Calculated properties

Task: estimate the r²SCAN result for NdBeON in P63mc, no. 186.
Answer: energy of formation -2.08 eV per atom

Q: What does r2SCAN+rVV10 give for silicon nitride imide (Si2N3H) in Cmc21, no. 36?
A: The energy of formation is -1.14 eV per atom.

Q: What does HSE06 give for CuBS2 in I-42d, no. 122?
A: The bulk modulus in HSE06 is 117 GPa, the shear modulus in HSE06 is 66 GPa and the Young's modulus in HSE06 is 166 GPa.

Task: estimate the r2SCAN+rVV10 result for CsSb4O6Cl in P6/mmm, no. 191.
Answer: energy of formation -1.52 eV per atom